First-principles data

We ran HSE06 on a S-for-C substitution complexed with a missing C atom in 4H-SiC (P6$_3$mc) (ground-state structure at each charge state q) (remark: not checked against measurements) and found that its hydrostatic strain-induced shift in formation energy for charge state q = +2 at ΔV/V = -1.5%, with E$_F$ at the valence band maximum is 163 meV, its hydrostatic strain-induced shift in formation energy for charge state q = +2 at ΔV/V = +1.5%, with E$_F$ at the valence band maximum is -169 meV, its ΔE$_{form}$ (-2% biaxial strain, (001) plane, q = +2, E$_F$ at VBM) is 211 meV, its ΔE$_{form}$ (+2% biaxial strain, (001) plane, q = +2, E$_F$ at VBM) is -145 meV, its ΔE$_{form}$ (-1% strain, uniaxial stress ∥ [100], q = +2, E$_F$ at VBM, most stable orientation) is 105 meV and its ΔE$_{form}$ (+1% strain, uniaxial stress ∥ [100], q = +2, E$_F$ at VBM, most stable orientation) is -13 meV.
When a Re-for-Mg substitution in B1 MgO (ground-state structure at each charge state q) is calculated with HSE06 (remark: the supercell may bias an open shell's anisotropy; not checked against measurements), the change in defect formation energy at -1.5% volumetric strain under hydrostatic deformation, charge state 0 is 54 meV, the change in defect formation energy at +1.5% volumetric strain under hydrostatic deformation, charge state 0 is -49 meV, the ΔE$_f$ at -2% biaxial strain in the (001) plane, lowest-energy defect orientation, q = 0 is 84 meV, the ΔE$_f$ at +2% biaxial strain in the (001) plane, lowest-energy defect orientation, q = 0 is -86 meV, the E$_{form}$(ε = -1%) − E$_{form}$(ε = 0), uniaxial σ ∥ [110], q = 0, lowest-energy orientation is 13 meV and the E$_{form}$(ε = +1%) − E$_{form}$(ε = 0), uniaxial σ ∥ [110], q = 0, lowest-energy orientation is -29 meV.